- LiVSe₂(112̄0) surface (R3m, rhombohedral), 16.8 Å film: PET-OMAD-S+D3(BJ) (machine-learned potential) surface formation energy 1.59 J/m²
- BaSrPt₂Ga₂(112̄0) surface (P3̄m1, trigonal), 10.9 Å film: r²SCAN+SOC (remark: doubtful: it includes the strain energy of another functional's geometry) surface formation energy 0.87 J/m²
- Pd₇CuP₂(100) surface (I4/mmm, tetragonal), 3.9 Å film: hybrid DFT (HSE06) (remark: doubtful: it includes the strain energy of another functional's geometry) surface formation energy 1.14 J/m²
- RhPdZnAl(110) surface (P4mm, tetragonal), 4.3 Å film: HSE12s (remark: doubtful: it includes the strain energy of another functional's geometry) surface formation energy 1.70 J/m²
- W₅Mo(110) surface (P4/mmm, tetragonal), 8.9 Å film: MACE-MPA-0 (machine-learned potential) surface formation energy 3.20 J/m²
- Lu₂Cu₂In(100) surface (P4/mbm, tetragonal), 10.9 Å film: hybrid DFT (HSE06) (remark: doubtful: it includes the strain energy of another functional's geometry) surface formation energy 1.37 J/m²
- copper indium disulfide(112̄0) surface (R3m, rhombohedral), 7.8 Å film: DFT (PBEsol) surface formation energy 0.41 J/m²
- Ta₂W₄Mo(010) surface (Cm, monoclinic), 4.5 Å film: hybrid DFT (HSE06) (remark: doubtful: it includes the strain energy of another functional's geometry) surface formation energy 3.37 J/m²
- Hf₂Mo₃Si₄(010) surface (P2₁/c, monoclinic), 10.0 Å film: hybrid DFT (HSE06) (remark: doubtful: it includes the strain energy of another functional's geometry) surface formation energy 2.40 J/m²
- LaYAsSb(112̄0) surface (R3m, rhombohedral), 6.5 Å film: PET-OMat-S (machine-learned potential) surface formation energy 1.03 J/m²
- TiVGe(101) surface (P4/nmm, tetragonal), 9.5 Å film: DFT (r2SCAN) surface formation energy 2.78 J/m²
- Ti₃CN₂(100) surface (P4/nmm, tetragonal), 9.0 Å film: DFT (r2SCAN) surface formation energy 3.27 J/m²